Calculated properties

Formula, Case, Method, Remark, Mo-O distance in the transition state (breaking bond) [Å], Magnitude of the transition state's imaginary frequency (rigid slab) [cm-1], Net Bader charge on the adsorbate in the transition state [e], Zero-point correction to the forward barrier [eV]
the reaction MoOCl4* → MoCl4* + O* on Mo(321) precovered with 7.2 CH3 per nm², 1.11 nm² cell, rev-vdW-DF2, "the barrier may be too high, as the path starts above the reactants' lowest state; the layer rearranges into a higher form than its reference, and a lower one may exist; the search may have missed a lower arrangement of the layer", 2.56, 226, -2.32, -0.05